Simulation summary

[HSE06 on r²SCAN geometries] InGaZnO4 in a low-density amorphous state at 4.75 g/cm³, In atom (bonded to 5 O and 1 H; to 5 O without the defect; 2.21 Å from the defect) at interstitial H (charge -1; as H on metal; nearest metals Zn at 1.7 Å, In at 2.2 Å, In at 2.2 Å, Ga at 2.9 Å and In at 3.3 Å) (remark: such values missed their lab check, which had only other elements; a learned potential made the glass; usually not the lowest form at this charge; includes a lasting rearrangement of the glass): ¹¹⁵In NQCC (C_Q) = -238 MHz